Compound & Symmetry & System & Functional & Result \\
\hline
GdCu$_2$O$_4$ & I4$_1$/a & substitutional nitrogen on the oxygen site, substitution level 1/16 & SevenNet-0 (machine-learned potential) & substitutional energy 3.68 eV \\
Ba$_7$Sr$_4$Ca & P-3m1 & (10-10) surface, 17.5 Å thin film & HSE03 & theoretical E$_g$ 0.00 eV \\
TaNi$_5$ & C2/m & (1 1 0) surface, 12.8 Å thin film & HSE06 & density of states N(E) averaged over approximately E$_F$ ± 0.2 eV 0.430 states/eV per atom \\
BaSn$_2$O$_3$ & C2/c & (1 1 0) surface, 15.0 Å thin film & r2SCAN+D3(BJ) & CBM depth below vacuum 3.32 eV \\
NbRh$_2$Al$_3$ & P4/mmm & substitutional zinc on the aluminum site (8-fold site), substitution level 1/12 & HSE06 & density of states N(E) averaged over approximately E$_F$ ± 0.4 eV 0.250 states/eV per atom \\
Ru$_4$Pt$_3$ & I4/mmm & neutral platinum on the ruthenium site (site 2 of 2), Ru-rich case, periodic cell with 35 atoms & PET-OMat-S (machine-learned potential) & E$_{form}$ -0.01 eV \\
HfV2O6 & C2/m & - & HSE06 & largest local spin magnetic moment μ$_{spin}$ 0.790 μB \\
Re$_2$SSe$_2$Te & P-1 & - & PET-OMat-S+D3(BJ) (machine-learned potential) & lowest zone-centre optic mode frequency (negative when imaginary) 106.2 cm-1 \\
YAlGe & I4/mmm & neutral aluminum monovacancy, 30-atom supercell & HSE06 & density of states N(E) averaged over approximately E$_F$ ± 0.4 eV 0.303 states/eV per atom \\
delta-Al$_3$Ni$_2$ & P-3m1 & substitutional iron on the nickel site, substitution level 1/18 & PBEsol & density of states N(E) averaged over approximately E$_F$ ± 0.4 eV 0.343 states/eV per atom \\
Cu2CdO4 & I41/a & - & LDA & G$_H$ 54.02 GPa; Young's modulus E in the Hill approximation 145.2 GPa; single-crystal elastic constant C11 205.8 GPa; single-crystal elastic constant C12 105.7 GPa \\
Ca$_2$AuGe$_2$ & C2/m & - & PBEsol & K$_0$ 64 GPa \\